Computed values

Ti3Mo2Al2C3 (R3m), neutral C vacancy (site 3 of 3), 40-atom cell, from the pure elements | PBEsol | E_f: 2.42 eV
HfZr2Rh2NiAl3 (Cm), point defect v_Rh⁰, pure-element reservoirs, 27-atom supercell | r²SCAN | E_f: 2.78 eV
Y5ZrSb6 (C2/m), point defect v_Y⁰ (site 1 of 3), pure-element reservoirs, 36-atom supercell | PET-OMat-S (machine-learned potential) | E_f: 3.23 eV
Li4Sr3Si2N6 (C2/m), point defect v_Li⁰, pure-element reservoirs, 45-atom supercell | PBEsol | E_f: 2.11 eV
SrBiO3 (R3), point defect Li_i⁰, pure-element reservoirs, 30-atom supercell | r²SCAN | E_f: -1.42 eV
Sn2Ge2STe3 (Pm), point defect v_Sn⁰ (2-fold site), pure-element reservoirs, 32-atom supercell | LDA (remark: doubtful: it includes the strain energy of another functional's geometry) | E_f: 1.16 eV
BaMgIn3 (I4mm), point defect v_In⁰ (5-fold site), pure-element reservoirs, 25-atom supercell | HSE06 (remark: doubtful: it includes the strain energy of another functional's geometry) | E_f: 1.49 eV
europium dicarbide (I4/mmm), point defect v_Eu⁰, in the carbon-rich limit, using a cell of 24 atoms | SevenNet-l3i5 (machine-learned potential) | E_f: 4.34 eV
La4PdSn3 (Pmm2), point defect v_Sn⁰ (site 3 of 3), pure-element reservoirs, 32-atom supercell | HSE06 (remark: doubtful: it includes the strain energy of another functional's geometry) | E_f: 2.23 eV
Rh2CoAl3 (P4/mmm), point defect Rh_Co⁰, pure-element reservoirs, 24-atom supercell | PET-OMat-S (machine-learned potential) | E_f: -0.90 eV
Ca3Au8Sn3 (P-1), point defect O_i⁰, pure-element reservoirs, 28-atom supercell | PBEsol | E_f: -2.14 eV
NaLiBa2H6 (P4/mmm), point defect Ba_Li⁰, pure-element reservoirs, 40-atom supercell | LDA (remark: doubtful: it includes the strain energy of another functional's geometry) | E_f: 2.48 eV
Cd2SnS2Se (P3m1), point defect v_Sn⁰, pure-element reservoirs, 24-atom supercell | rev-vdW-DF2 (remark: doubtful) | E_f: 1.46 eV
Sr2Ir3PtGa4 (P-4m2), point defect Pt_Ga⁰ (site 1 of 3), pure-element reservoirs, 30-atom supercell | PET-MAD-S 1.6 (machine-learned potential) | E_f: 0.90 eV
MgZn7SSe7 (Cm), neutral Mg interstitial, 32-atom cell, from the pure elements | MACE-MPA-0+D3(BJ) (machine-learned potential) | E_f: 1.12 eV
CuAlTiS4 (Imma), point defect Ti_Al⁰, pure-element reservoirs, 28-atom supercell | LDA (remark: doubtful: it includes the strain energy of another functional's geometry) | E_f: -1.22 eV
Rh2Ni5Al7 (P2/m), neutral Al vacancy (site 1 of 4), 28-atom cell, from the pure elements | HSE06 (remark: doubtful: it includes the strain energy of another functional's geometry) | E_f: 2.89 eV
Mg2Cd3HgTe6 (P3m1), point defect v_Cd⁰ (site 1 of 3), pure-element reservoirs, 36-atom supercell | r²SCAN | E_f: 2.94 eV
Ca3Cu2Mn2As4 (P-3m1), neutral Cu vacancy, 33-atom cell, from the pure elements | MACE-MPA-0 (machine-learned potential) | E_f: 0.34 eV
MgPb3S4 (R-3m), point defect Mg_S⁰ (next to 3 Mg and 3 Pb), pure-element reservoirs, 32-atom supercell | r²SCAN | E_f: 3.91 eV
TiTaC2 (P4/mmm), neutral C vacancy (next to 2 Ta and 4 Ti), 32-atom cell, from the pure elements | PBEsol | E_f: 0.72 eV
Mg3TiTa3N8 (R-3m), point defect v_Ta⁰, pure-element reservoirs, 30-atom supercell | r²SCAN | E_f: 8.76 eV
SrCaNI (P-6m2), neutral Sr vacancy, 32-atom cell, from the pure elements | r²SCAN | E_f: 4.60 eV
YSc2Zn (P4/mmm), point defect B_i⁰, pure-element reservoirs, 32-atom supercell | r²SCAN | E_f: -0.10 eV
InBi2Te4 (R-3m), neutral Bi interstitial, 28-atom cell, from the pure elements | LDA (remark: doubtful: it includes the strain energy of another functional's geometry) | E_f: 0.55 eV
ThCr2Si2-type SrCo2Si2 (I4/mmm), point defect Si_Co⁰, pure-element reservoirs, 25-atom supercell | PET-OMat-S (machine-learned potential) | E_f: 1.30 eV
HgZnSSe (Pm), point defect S_Se⁰ (next to 3 Hg and 1 Zn), pure-element reservoirs, 32-atom supercell | r2SCAN+D4 | E_f: -0.25 eV
Au7Ag2In2 (C2/m), neutral Ag-on-Au antisite (10-fold site), 33-atom cell, from the pure elements | HSE06 (remark: doubtful: it includes the strain energy of another functional's geometry) | E_f: 0.25 eV
ZrNiCu4 (F-43m), point defect Ni_Cu⁰, pure-element reservoirs, 24-atom supercell | r²SCAN | E_f: -0.15 eV
Ca2Pt3AuGe4 (P-4m2), neutral B interstitial, 30-atom cell, from the pure elements | PET-OMAD-S (machine-learned potential) (remark: doubtful) | E_f: 1.94 eV
TaW4 (I4/m), point defect W_Ta⁰, in the tantalum-rich limit, using a cell of 25 atoms | HSE06 (remark: doubtful: it includes the strain energy of another functional's geometry) | E_f: 0.43 eV
PdAg15 (P-6m2), point defect Pd_i⁰, in the silver-rich limit, using a cell of 32 atoms | PBEsol (remark: doubtful) | E_f: 3.77 eV